| formula | symmetry | case | method | remark | result |
|---|---|---|---|---|---|
| interstitial molecular O2 in amorphous In-Ga-Zn-O with In:Ga:Zn of 4:1:1 | - | site: beside a void, form at q = 0: triplet O2, metal bonds: none on either O, E_C − E_F = 0 eV, reference: O2(g) | HISS | a learned potential made the glass; not checked against measurements, and a related check on crystals missed; without dispersion; one site in one model | formation energy (charge 0) 0.61 eV; formation energy (charge -1) -0.49 eV; formation energy (charge -2) -0.78 eV |
| a (001) superlattice of anatase TiO2 and GeO2 | - | 1 and 1 cation planes in turn, stress-free, space group I-4m2, the ideal anatase cell's axes a ≤ b | DFT-PBEsol | not checked against measurements | lattice constant a 3.700 Å; lattice constant b 3.700 Å; lattice constant c 9.674 Å; volume per formula unit 33.10 Å³ |
| cubic boron nitride | - | point defect Be_B, N_defect = 1e20 cm^-3, charge state -1, free-carrier scattering omitted | PBEsol (partly with r2SCAN force constants) + T-matrix and Boltzmann transport | the same calculation in r2SCAN missed its lab check on dopants that give free carriers | lattice thermal conductivity at 300 K (with only the defect's mass change) 863 W/(m K) |
| amorphous In-Ga-Zn oxide (In:Ga:Zn = 1:3:6) | - | O atom (neighbours Ga at 1.81 Å (which has 3 O), Ga at 1.86 Å (5 O), Zn at 2.00 Å (4 O); 3.15 Å from the defect) at an O vacancy (charge +1; the missing O was bonded to 2 Ga and 1 Zn; nearest metals Ga at 1.6 Å, Ga at 1.8 Å, Zn at 2.5 Å, Ga at 3.4 Å and Zn at 3.5 Å) | HSE06 on r2SCAN geometries | not checked against measurements; a learned potential made the glass; this form is never the stable one in HSE06 | isotropic ¹⁷O hyperfine coupling -15.6 MHz; principal ¹⁷O hyperfine value (smallest in size) -3.1 MHz; principal ¹⁷O hyperfine value (middle in size) -3.4 MHz; principal ¹⁷O hyperfine value (largest in size) -40.2 MHz |
| gas-phase reaction GeMe4 + H2O → GeMe3(OH) + CH4 | - | - | ωB97M-V//PBE0-D3(BJ) | not checked against measurements; the barrier from the reactants' complex may be much higher | activation enthalpy at 298 K (one step, from separated reactants) 204.5 kJ/mol; Gibbs energy of activation at 298 K and 1 bar (one step, from separated reactants) 244 kJ/mol; Gibbs energy of activation at 500 K and 1 bar (one step, from separated reactants) 271 kJ/mol; Gibbs energy of activation at 700 K and 1 bar (one step, from separated reactants) 298 kJ/mol |
| gaseous Hf(OEt)4 | - | name: tetraethoxohafnium | ωB97M-V//ωB97X-D3(BJ) | - | change in the cation's energy on relaxing from the neutral's geometry -0.59 eV |
| TiN | Fm-3m | step along [011] on the (100) surface, unreconstructed, one layer high, from the vicinal (3 -1 1) surface with terraces 4.5 Å wide, lowest-energy edge termination in PBEsol at midway chemical potentials, whose least coordinated atom is N with 3 neighbours, with 0.5 more N atoms per period than the crystal and its terraces would have | DFT-PBEsol | - | lowering of the step energy by relaxation (per period) 654 meV; number of missing neighbours per period (within 2.53 Å, beyond the terraces') 2; step period 2.98 Å; step height 2.11 Å |
| the aqueous cleavage of the Si-O bond of Si(CH3)3-OSi(OH)3 (a cluster model of a silylated oxide or low-k film) by HCl | - | 3 further explicit waters, etchant at 1 mol/L, its parts already together, direct path with no adduct | ωB97M-V/C-PCM//B3LYP-D4 | this method missed its lab check | Gibbs energy barrier at 25 °C (largest rise from the reactants or any minimum reached first) 91.5 kJ/mol; log10 of the Eyring rate per bond in s⁻¹ (25 °C, 1 mol/L of preassociated etchant) -3.2 |
| surface step CH3C* + O* → CH2C* + OH* on the (0001) face of ruthenium | - | - | RPBE//rev-vdW-DF2 | not checked against measurements | reaction energy (each species adsorbed separately) 0.75 eV |
| surface step CHC(O)CC(C)O* + O* → CC(O)CC(C)O* + OH* on the (321) face of molybdenum | - | - | harmonic transition-state theory on RPBE//rev-vdW-DF2 | - | log10 of the forward rate constant in s⁻¹ (200 °C, per site at unit coverages) -4.3; log10 of the forward rate constant in s⁻¹ (300 °C, per site at unit coverages) -1.2; log10 of the forward rate constant in s⁻¹ (400 °C, per site at unit coverages) 1.0; log10 of the backward rate constant in s⁻¹ (300 °C, per site at unit coverages) 4.3 |
| amorphous InGaZnO4 of low density (4.75 g/cm³) | - | O atom (bonded to 2 In and 2 Zn; 3.17 Å from the defect) at an O vacancy holding one H (charge +1; as H on metal; the missing O was bonded to 1 In, 1 Ga and 1 Zn; nearest metals In at 2.0 Å, Zn at 2.0 Å, Ga at 3.4 Å, In at 3.6 Å and Zn at 4.1 Å) | DFT-r2SCAN | such values missed their lab check; a learned potential made the glass | quadrupole coupling C_Q of ¹⁷O 1.47 MHz; field-gradient asymmetry η 0.81 |
| rutile tin dioxide | - | point defect Fe_Sn, charge +1, spin 3/2, about D2h symmetry, nucleus: Sn with 6 O at 2.06 to 2.08 Å, 5.74 Å from the atom with the most spin, mean of 8 alike | r2SCAN on HSE06 geometries | the ground state is unsure; the isotropic part lacks core polarization | isotropic ¹¹⁹Sn hyperfine coupling a -1.53 MHz; axial ¹¹⁹Sn hyperfine coupling b (A∥ = a + 2b) -0.12 MHz |
| entrance-channel complex of the gas-phase BCl3 + SiCl3 → BCl2 + SiCl4 abstraction | - | multiplicity: doublet | ωB97M-V//ωB97X-D3(BJ) | not checked against measurements | enthalpy at 298 K relative to the separated reactants -17.5 kJ/mol |
| clean W(110) vs. amorphous SiO2 with 4.1 OH/nm² | - | initial uptake of tetraisopropoxohafnium after the inhibitor aniline (100 Pa; a layer with a one-molecule gap in each cell wherever it stays), P_prec = 10 Pa | transition-state theory on optB88-vdW//r2SCAN+rVV10 (no better than guessing on published processes) | r2SCAN+rVV10 missed its lab check on sticking probabilities; first steps on ideal surfaces, not a film's selectivity; one patch of a glass that a learned potential made; the slab has a lower form; this approach missed its lab check on selectivity; uptake on W(110) may be too high | log10 of the uptake rate on W(110) over that on SiO2 (150 °C) 0.0; log10 of the uptake rate on W(110) over that on SiO2 (250 °C) 0.0; log10 of the uptake rate on W(110) over that on SiO2 (350 °C) 0.0 |
| CaRh2Ge2 | I4/mmm | r2SCAN structure | r2SCAN with spin–orbit coupling + Boltzmann transport with a constant mean free path | not checked against measurements | transverse orbital magnetoresistance Δρ/ρ (averaged over three axes, with field times mean free path at 100 T nm) 0.49 %; transverse orbital magnetoresistance Δρ/ρ (averaged over three axes, with field times mean free path at 1000 T nm) 14 %; longitudinal orbital magnetoresistance Δρ/ρ (averaged over three axes, with field times mean free path at 100 T nm) 0.14 %; longitudinal orbital magnetoresistance Δρ/ρ (averaged over three axes, with field times mean free path at 1000 T nm) 6.3 % |
| W | Im-3m | randomly placed interstitial N atoms, 12.0 per 100 lattice sites, atoms at rest, averaged over directions | r2SCAN + Kubo-Greenwood on PBEsol geometries | not checked against measurements; spin-orbit coupling, which is left out, would probably raise it | residual resistivity 65.6 μΩ cm; residual resistivity per defect concentration 5.5 μΩ cm per % of sites |
| c-indium oxide | - | point defect Y_In, charge +1, spin 1/2, on the In site with 6 O at a mean 2.19 Å, about C2 symmetry, nucleus: O with 3 In at 2.15 to 2.26 Å, with the most spin, mean of 2 alike | r2SCAN on HSE06 geometries | - | quadrupole coupling eQVzz/h of ¹⁷O -6.35 MHz; net spin on the atom (in its Voronoi cell) 0.418 electrons |
| CF4 adsorbed on bare Si(100), with buckled dimers (p(2×2)) | - | coverage 0.85 per nm², intact | r2SCAN+rVV10 | - | deformation energy of the surface 0.00 eV; deformation energy of the adsorbate 0.00 eV; interaction energy of the deformed adsorbate and surface -0.21 eV; nonlocal dispersion term of the adsorption energy -0.14 eV; zero-point energy change on adsorption 0.01 eV; highest harmonic wavenumber of the adsorbate 1242 cm-1 |
| the reaction AlH* → Al* + H* on Cu(111) | - | - | RPBE//rev-vdW-DF2 | this method puts whole depositions too far uphill | reaction energy (each species adsorbed separately) 0.40 eV |
| reaction Ru(Me-amd)(CO)* → Ru(CO)* + Me-amd* on Al-terminated RuAl(100) | - | Me-amd: N,N'-dimethylacetamidinate | r2SCAN+rVV10//rev-vdW-DF2 | the same calculation in rev-vdW-DF2 missed its lab check | activation barrier from the adsorbed reactant 0.83 eV |
| gas-phase dissociative ionization e⁻ + AgCl(CNMe) → Ag(CNMe) + Cl⁺ + 2 e⁻ | - | CNMe: methyl isocyanide | PBE0-D3(BJ)//ωB97X-D3(BJ) | not checked against measurements | thermochemical threshold energy at 0 K 17.47 eV |
| amorphous Si3N4 with 4.3 NH2 and 4.3 NH per nm² | - | etch step (*N)2SiF2 + HF(g) + NH3(g) → (*N)SiF3 + *NH + NH3(g) (HF breaking the Si-N back bond, with NH3 as the proton's relay; once the site has reacted with 1 HF), at the Si that starts bonded to F at 1.59, F at 1.61, N at 1.73 and N at 1.75 Å, whose 1.75 Å bond breaks, 1.16 nm² cell | r2SCAN+rVV10 | this method missed its lab check on barriers; a lower path may exist; its edge-sharing tetrahedra may be unusually reactive; one patch of a glass that a learned potential made; one site of one small amorphous model; the surface is metastable, as it has a lower form | activation barrier (from the adsorbed state) 1.22 eV; transition-state energy (relative to the separated reactants) -0.05 eV; reverse barrier (from the adsorbed products) 1.83 eV |
| Al-substituted Si3Ge (P-4m2, 3.12% of Ge atoms replaced, dopant density 3.8×10²⁰ cm⁻³) | - | atomically ordered alloy, neutral dopants on a regular lattice, r2SCAN cell of the dopant-free crystal, SOC off | DFT-r2SCAN | the same calculation in HSE06 missed its lab check | optical effective mass (undoped host with as many holes in rigid bands) 0.324 m_e; unscreened plasma energy (undoped host with as many holes in rigid bands) 1.27 eV |
| 3C-silicon carbide | F-43m | point defect H_C, N_defect = 1e20 cm^-3, charge state +3, free-carrier scattering omitted | r2SCAN + T-matrix and Boltzmann transport | this method missed its lab check on dopants that give free carriers; rough, as an atom is too loosely held to be harmonic | mean phonon-defect scattering rate from the mass change alone (2 THz) 0.0096 ns⁻¹; mean phonon-defect scattering rate from the mass change alone (3 THz) 0.049 ns⁻¹; mean phonon-defect scattering rate from the mass change alone (4 THz) 0.15 ns⁻¹; mean phonon-defect scattering rate from the mass change alone (6 THz) 0.77 ns⁻¹; mean phonon-defect scattering rate from the mass change alone (8 THz) 2.8 ns⁻¹; mean phonon-defect scattering rate from the mass change alone (12 THz) 6.0 ns⁻¹ |
| substitution step from [Ge(OH)5]⁻ to [Ge(HO2)(OH)4]⁻ in water (H2O2 consumed, H2O released) | - | ligand, in any protonation state: peroxide | ωB97M-V/SMD//B3LYP-D4 with 12 explicit outer waters | not checked against measurements, and ωB97M-V/SMD's mean absolute error on binding constants is 1.8 log units | log10 of the equilibrium constant at 25 °C 1.8; standard Gibbs energy of reaction at 25 °C -10.0 kJ/mol |
| indium arsenide | - | point defect Nb_In | r2SCAN+rVV10 with HSE06 band edges | a charge may not be stable; this method missed its lab check | highest stable charge 2 e |
| amorphous In-Ga-Zn oxide (In:Ga:Zn = 3:1:2) | - | Ga atom (bonded to 4 O and 1 H; to 5 O without the defect; 1.73 Å from the defect) at an O vacancy holding two H (charge 0; as two H on metals; the missing O was bonded to 1 In, 1 Ga and 2 Zn; nearest metals Zn at 1.9 Å, Ga at 1.9 Å, Zn at 2.2 Å, In at 2.8 Å and Ga at 3.4 Å) | HSE06 on r2SCAN geometries | such values missed their lab check; a learned potential made the glass | quadrupole coupling C_Q of ⁷¹Ga 10.4 MHz |
| Cu2O(100) with 5.6 bridging OH per nm² (a model of copper's native oxide) | - | reaction [C2H5O]* + Ru(EtCp)2 → EtCp* + [C2H5O]Ru(EtCp) (Ru(EtCp)2 = bis(ethylcyclopentadienyl)ruthenium) at a full inhibitor layer of ethanol (bound by EtOH + OH* → C2H5O* + H2O; 5.6 per nm²), 1.43 nm² cell, gas at 10 Pa | transition-state theory on r2SCAN+rVV10 | not checked against measurements; from a constrained structure, not a true saddle; with estimated vibrations | Arrhenius activation energy of the reaction from the adsorbed state (250 °C) 5.52 eV; log10 of the prefactor of the reaction from the adsorbed state in s⁻¹ (250 °C) 14.0; log10 of the rate constant of the reaction from the adsorbed state in s⁻¹ (250 °C) -39.1; log10 of the reaction probability per collision (250 °C) -53.1 |
| α-quartz SiO2(0001) with 9.7 F per nm² | - | etch step (*O)SiF3 + HCl(g) → *OH + SiClF3(g) (HCl breaking the last Si-O back bond; once the site has reacted with 1 HF), 1.44 nm² cell | r2SCAN+rVV10 | this method missed its lab check on barriers; a higher saddle may lie on the way | activation barrier (from the adsorbed state) 1.54 eV; transition-state energy (relative to the separated reactants) 1.32 eV; reverse barrier (from the adsorbed products) 1.32 eV; overall barrier (largest rise from any state to a later one, desorption included) 1.54 eV |
| electron-impact fragmentation of RhOI2 gas into the cation RhOI⁺ and the atomic anion I⁻ | - | - | PBE0-D3(BJ)//ωB97X-D3(BJ) | not checked against measurements; a ground state's spin is unsure | thermochemical threshold energy at 0 K 8.12 eV |
| monolayer In2S3 in the α-In2Se3 structure | - | at -4% biaxial strain, in a form with sixfold metals and the middle anion moved along a lattice vector, on the polar form's lattice | DFT (LDA) | not checked against measurements | energy relative to the polar form -161.68 meV per 5-atom cell |
| zinc-blende Si0.5Ge0.5 | - | point defect Zn_i, alloy with ordered site occupancy, spin-only moment 0 μ_B at charge state +2, 1 μ_B at charge state +1 | DFT-HSE06 | such energies were too low in their lab check | vertical emission energy if radiative (electron capture at charge +2) 0.92 eV; vertical photoionization energy (electron release from charge +1) 0.95 eV; vertical emission energy if radiative (hole capture at charge +1) 0.14 eV; vertical photoionization energy (hole release from charge +2) 0.17 eV |